Computed values

Calculations on Ca2AuN (Cmcm) with r2SCAN yield a magnetic moment of 0.0 μB/atom.